First-principles data

According to r2SCANh, Ag16Cd7PdSi8Se24S8 (#8) has a formation energy of -0.48 eV/atom.
At the DFT (r2SCAN) level, Ru3Pt (#166) shows a formation energy of 0.03 eV/atom.
At the r2SCAN+rVV10 level, LaAcN2 (#7) shows a formation energy of -1.47 eV/atom.
According to DFT (r2SCAN), Ca5Ti2N6 (#12) has a formation energy of -1.40 eV/atom.
According to r2SCAN+U, Al4Mo2O9 (#165) has a formation energy of -2.85 eV/atom.
At the r2SCAN+U level, FeGa(AsO4)2 (C2) shows a formation energy of -1.62 eV/atom.
At the DFT (r2SCAN) level, TaPt3 (#59) shows a formation energy of -0.77 eV/atom.
According to vdW-DF-cx, Nd2NI3 (#12) has a formation energy of -1.51 eV/atom.